Simulation summary

[HSE06 hybrid DFT] O vacancy with added N near the interface of nitrided SiO2 on the polar faces of 4H-SiC, 0.9 Å from interface 1 on the nitrided amorphous SiO2 side, Si face (0001) of 4H-SiC (remark: one site in one model; its rebonding leaves an atom further out short of a bond): total spin magnetization in charge state +1 = 0.00 Bohr magnetons, shortest bond length of the N atom, to C, charge state +1 = 1.572 angstrom, intrinsic atomic orbital charge, N atom, q = +1 = -0.81 e